Simulation summary

With r2SCAN meta-GGA, we obtain for monoclinic Na2 Pa1 S6 Ti2 [C2/m] a magnetic moment of 0.00 μB per atom.
Calculations on trigonal Ba1 Cl6 Pb2 [P-31m] with r2SCAN+rVV10 yield a calculated minimum direct energy gap of 3.99 eV and a calculated electronic band gap Eg with SOC included of 3.35 eV.
With r2SCAN meta-GGA, we obtain for Mg5In3 [Cmmm] an ε″ (interband, 3 eV) of 6.2 and an ε″ (interband, 5 eV) of 1.0.
Calculations on hexagonal Pt3 Ti5 [P63/mcm] with r2SCAN meta-GGA yield an average Bader volume of Ti of 11.0 Å³ and an average Bader volume of Pt of 25.3 Å³.
With r2SCAN+rVV10, we obtain for monoclinic Br6 Pa1 Sr1 [C2/c] a μ_0M_s of 0.038 T.
With r2SCAN meta-GGA, we obtain for monoclinic Cu1 Np1 Se2 [P21/c] a second-order elastic constant C44 of 38.2 GPa, a second-order elastic constant C55 of 31.7 GPa, a second-order elastic constant C66 of 43.1 GPa, a second-order elastic constant C15 of 4.2 GPa, a second-order elastic constant C25 of -2.9 GPa and a second-order elastic constant C35 of -0.1 GPa.
With r2SCAN+rVV10, we obtain for cubic Bi12 Rh4 Sr1 [Im-3] a modulus of elasticity in shear of 36.3 GPa, a Young modulus of 94.8 GPa, a Poisson coefficient of 0.30, a density of 10.8 g/cc, a K of 80.8 GPa and a universal elastic anisotropy index of 0.58.
With r2SCAN meta-GGA, we obtain for triclinic C19H14NP [P-1] a r2SCAN gap without SOC of 2.93 eV.
Calculations on monoclinic Br2 I4 Pa1 Tl2 [C2/m] with r2SCAN+rVV10 yield a DOS effective mass md* of the conduction band of 3.9 m_0, an effective density of states in the conduction band at 300 K of 2e+20 cm⁻³, an energy distance to the next-lowest conduction band with the same spin orientation of 0.00 eV, an energy separation to the opposite-spin conduction band minimum of 0.42 eV, a hole DOS effective mass of 14 m_0 and a Nv at 300 K of 1.3e+21 cm⁻³.
With r2SCAN meta-GGA, we obtain for tetragonal Ga2 In1 Mg3 [P4/mmm] an average Bader volume of Mg of 7.2 Å³, an average Bader volume of In of 34.5 Å³ and an average Bader volume of Ga of 31.8 Å³.
With r2SCAN meta-GGA, we obtain for monoclinic Cu1 Pd2 Y3 [P21/m] a DOS at the Fermi level of 0.71 per eV per atom.
Calculations on Mn2Zn [I4/mmm] with r2SCAN meta-GGA yield a compression modulus of 82 GPa.
Calculations on tetragonal Al1 Nb2 Ni9 [P4/mmm] with r2SCAN meta-GGA yield a nearest-neighbour Ni–Al distance of 2.51 angstrom, a distance between nearest nickel atoms of 2.51 angstrom and a nearest-neighbour Nb–Ni distance of 2.52 angstrom.
With r2SCAN meta-GGA, we obtain for hexagonal Al1 B8 Mg2 Ta1 [P6/mmm] a Bader partial charge averaged over Mg sites of 1.67 e, a Bader partial charge averaged over Ta sites of 1.56 e, a Bader partial charge averaged over Al sites of 2.37 e and a Bader partial charge averaged over B sites of -0.91 e.
Calculations on La2YScSb4 [P2/m] with r2SCAN+rVV10 yield a second-order elastic constant C11 of 107 GPa, a second-order elastic constant C12 of 32.5 GPa, a second-order elastic constant C13 of 46.3 GPa, a second-order elastic constant C22 of 108 GPa, a second-order elastic constant C23 of 46.7 GPa and a second-order elastic constant C33 of 93.3 GPa.
With r2SCAN meta-GGA, we obtain for tetragonal Mg2 Pd9 V1 [P4/mmm] an electric field gradient Vzz at Mg of 0.15 ×10²¹ V/m², a quadrupole asymmetry parameter for magnesium of 0.00, a Mg quadrupolar coupling constant CQ (absolute value) of 0.736 MHz, a highest nuclear quadrupole resonance frequency of magnesium of 0.221 MHz, an electric field gradient Vzz at V of 0.70 ×10²¹ V/m² and a quadrupole asymmetry parameter for vanadium of 0.00.
With r2SCAN+U, we obtain for Mg14MnVO16 [P4/mmm] a compression modulus of 167 GPa.
With r2SCAN+rVV10, we obtain for tetragonal Se2 Si1 [I-42d] an energy spacing of the two uppermost valence bands of 0.32 eV.
With HSE06 hybrid DFT, we obtain for GdLuV2O8 [I-4m2] a calculated minimum direct energy gap of 4.47 eV.
Calculations on trigonal Al2 Hf3 Nb1 [P-3m1] with r2SCAN meta-GGA yield an average Bader volume of Hf of 17.6 Å³, an average Bader volume of Nb of 20.7 Å³ and an average Bader volume of Al of 20.4 Å³.
With r2SCAN meta-GGA, we obtain for tetragonal Br1 Cl1 F2 Sr2 [P4mm] a nearest-neighbour Sr–F distance of 2.48 angstrom, a nearest-neighbour Sr–Cl distance of 3.13 angstrom and a nearest-neighbour Sr–Br distance of 3.20 angstrom.
Calculations on tetragonal B1 C1 Fe1 Y1 [P4/nmm] with HSE06 hybrid DFT yield a calculated band gap Eg of 0.00 eV.
With r2SCAN meta-GGA, we obtain for SrPt3Ge [I4mm] a second-order elastic constant C11 of 182 GPa, a second-order elastic constant C12 of 91.3 GPa, a second-order elastic constant C13 of 114 GPa, a second-order elastic constant C33 of 225 GPa, a second-order elastic constant C44 of 50.3 GPa and a second-order elastic constant C66 of 41.5 GPa.
With r2SCAN meta-GGA, we obtain for tin-119 Mössbauer spectra of monoclinic In4 Sn3 [P21/m] a mean IS (vs. CaSnO3 or SnO2) of 2.52 mm/s.